Calculated properties

Formula; Case; Functional; Shortest Ni-C distance to the leaving group in the reactant geometry [Å]; Longest Ni-C contact to the leaving ligand before dissociation, in the reactant [Å]; sum of Wiberg-Mayer bond orders to the leaving ligand; sum of Bader atomic charges over the leaving ligand in the reactant [e]; Electronic dissociation energy to frozen fragments [kJ/mol]
the gas-phase reaction NiMe2(cod) → NiMe2 + cod; cod: 1,5-cyclooctadiene; PBE0-D3(BJ); 2.121; 2.157; 1.00; 0.03; 291